DFT results

ordered Lu₂Se₂.₅S₀.₅ [#2] | PBEsol | E_form: -1.82 eV atom⁻¹
Sn2BiNbO6 [R3] | rVV10 | bulk modulus B_0: 41 GPa
thortveitite-type Sc₂Ge₂O₇ | B3LYP+SOC | computed E_gap: 6.64 eV
ordered In₀.₆Al₀.₄P₀.₆As₀.₄ [#44], constrained to the In₃Ga₂P₃As₂ lattice | r2SCANh | computed minimum direct band gap: 1.994 eV